Computed values

formula & symmetry & system & theory & remark & result \\
\hline
Sr$_2$Ag$_5$Ga$_3$ & P$\bar{4}$m2 & neutral Ga antisite on the Ag site (GaAg) (site 2 of 4), 30-site supercell & r2SCAN meta-GGA & - & mean outward shift of the defect site's first shell of neighbours -0.025 Å; largest shift of a host atom 0.106 Å \\
ordered Ba$_{0.5}$Sr$_{0.5}$Ge & Pmc2$_1$ & neutral vacant Sr site (VSr), 32-atom host supercell, chemical potentials taken from the elemental phases & r²SCAN+SOC & doubtful: it includes the strain energy of another functional's geometry & formation energy 1.93 eV \\